Task: estimate the DFT-PBEsol result for Zn2Mg2S3Te (Amm2) (remark: doubtful).
Answer: ε(0) 9

Q: What does DFT-r2SCAN give for MgSeO4 (I-4) (+0.75% (001) biaxial strain)?
A: The ε(0) is 4.

Q: What does DFT-r2SCAN give for TiZnTeO6 (P312)?
A: The ε(0) is 23.

Q: What does DFT-PBEsol give for Al4C2SSe (I-4) (under +1.8% shear between [100] and [001])?
A: The ε(0) is 11.